According to HSE06 hybrid DFT, a strontium-for-indium substitution in antiperovskite Sc3InN (1 in 8) (remark: doubtful: it includes the strain energy of another functional's geometry) has a substitution energy E_sub of 6.54 eV.
At the HSE06 hybrid DFT level, a (100) film of K2MgGeSe4 (about 12 Å thick (on the ordered crystal's own axes), with Te for the outermost Se) shows a VBM depth below vacuum of 6.28 eV.
According to r2SCAN meta-GGA, Hf10ZrTiSn4Ge2 (Imm2) has a DOS within ~0.4 eV of EF of 0.438 states/eV per atom and a ΔE_mix vs. Amm2 Hf5ZrSn2Ge and Amm2 Hf5TiSn2Ge of 3.064 meV/atom.
At the HSE06 hybrid DFT level, a neutral oxygen vacancy in YCu6O8 (Fm-3m) (60-atom cell, from the pure elements) (remark: doubtful: it includes the strain energy of another functional's geometry) shows a defect formation enthalpy ΔHf of 1.24 eV.
According to r²SCAN+D3(BJ), Zr substituting for Ga (site 1 of 2) in gamma-GaSe (R3m) (1 in 14) has a total magnetic moment per cell of 1 μ_B and a maximum site-projected spin moment of 0.489 μ_B.
According to HSE06 hybrid DFT, a chromium-for-cobalt substitution in CoHfF6 (Fm-3m) (1 in 4) has a total magnetic moment per cell of 13 μ_B and a maximum site-projected spin moment of 3.690 μ_B.
According to HSE06 hybrid DFT, the (001) face of UPO4Cl (Cmcm) (3.5 Å film) has a computed electronic band gap of 3.24 eV.
At the r2SCAN meta-GGA level, Pd3NiCu2 (P4/mmm) shows a net magnetization of 0.24 μ_B/atom.